MgCrTeO6 (P-31c)
functional: r2SCAN
site moments (Cr): 1.99 μB
site moments (O): -0.07 μB

RbNiTc2O8 (C2/m, #12)
functional: r²SCAN+U
site moments (Ni): 1.61 μB
site moments (Tc): -0.18 μB

TaMnCoIr (Pmmm, #47)
functional: r2SCAN
site moments (Ta): -0.05 μB
site moments (Mn): 3.79 μB
site moments (Co): 1.69 μB
site moments (Ir): 0.43 μB

TiCo4Ga (F-43m, #216)
functional: r2SCAN
site moments (Ti): -0.68 μB
site moments (Co): 1.79 μB

C32H26Mn2N4O10 (P-1, #2)
functional: r²SCAN+rVV10
site moments (Mn): 4.08 μB

K3Ce3InSe8 (R-3m, #166)
functional: r²SCAN+rVV10
site moments (Ce): 0.73 μB

NiPd3 (Pmm2, #25)
functional: r2SCAN
site moments (Ni): 1.18 μB

KCe2Br6 (C2/m)
functional: r²SCAN+U
site moments (Ce): 1.40 μB

Cs2NaMoF6 (Fm-3m, #225)
functional: r²SCAN+U
site moments (Mo): 1.76 μB
site moments (F): 0.03 μB

ScZr2Co9 (R-3m, #166)
functional: r2SCAN
site moments (Sc): -0.34 μB
site moments (Zr): -0.41 μB

Rb2Ni2US4 (C2/m, #12)
functional: r2SCAN
site moments (Ni): 0.86 μB
site moments (U): -1.90 μB

Y7Au2S2 (Imm2, #44)
functional: r2SCAN
site moments (Au): 0.04 μB

Gd3Rh2Ag (P4/mmm)
functional: r2SCAN
site moments (Rh): -0.26 μB
site moments (Ag): 0.04 μB

CeScSe3 (Cmcm, #63)
functional: r2SCAN
site moments (Ce): 0.99 μB

RuBrCl2 (Ama2, #40)
functional: r²SCAN+rVV10
site moments (Ru): 0.22 μB
site moments (Br): 0.03 μB

Ti2Fe3Ir (P6_3/mmc, #194)
functional: r2SCAN
site moments (Ti): -0.95 μB
site moments (Fe): 2.57 μB
site moments (Ir): 0.38 μB

CsBiCuF6 (P1, #1)
functional: r2SCAN
site moments (Cu): 0.76 μB

CrMnPd14 (P4/mmm)
functional: r2SCAN
site moments (Cr): -3.30 μB
site moments (Mn): 4.16 μB

Y4CuBi (P2_1/m, #11)
functional: r2SCAN
site moments (Cu): 0.06 μB

La2CuRhO6 (P-1, #2)
functional: r²SCAN+U
site moments (Cu): 0.68 μB
site moments (Rh): 0.56 μB

VRuB (P-62m, #189)
functional: r2SCAN
site moments (V): 0.42 μB
site moments (Ru): 0.06 μB

Cs2YUSe4 (P2/m, #10)
functional: r²SCAN+rVV10
site moments (U): 2.67 μB

CeBi2NpO8 (P-1)
functional: r2SCAN
site moments (Np): 0.98 μB

MgZnMnSiO6 (Cmce)
functional: r²SCAN+U
site moments (Mn): 2.51 μB